First-principles data

Ta$_{4}$N$_{3}$ (I4/mmm, tetragonal), Mn-for-Ta substitution, vacancy-ordered rock-salt structure, the lowest of the inequivalent sites | DFT-r2SCAN | Mn Bader charge 0.89 e | Mn magnetic moment 3.73 μB | defect relaxation volume -0.7 Å^3 | nearest Mn–N separation 2.22 angstrom | nearest Mn–Ta separation 2.82 angstrom
IrSi (Pnma), Mn on Si's site | DFT-r2SCAN | Mn Bader charge 0.94 e | Mn magnetic moment 3.77 μB | defect relaxation volume 3.2 Å^3 | nearest Mn–Ir separation 2.54 angstrom | nearest Mn–Si separation 2.74 angstrom